formula	system	theory	remark	harmonic frequency ω [cm⁻¹]
amorphous SiO2 slab bearing 4.1 OH per square nanometer of surface	loss peak (mostly the symmetric C-H stretch of CH3 bonded to C) in the infrared difference spectrum (after less before, reacting groups only, field normal to the surface, 20 cm-1 line width) of the step O-H* + O-Ru(EtCp)* → (O)2Ru* + EtCpH (earlier: Ru(EtCp)(dmpd) binds at O-H and loses dmpd as Hdmpd; dmpd = 2,4-dimethylpentadienyl), 1.5 nm² cell	r2SCAN+rVV10	such values missed their lab check in r2SCAN+rVV10; one small patch, and a learned potential made the glass; the product may have lower forms	3019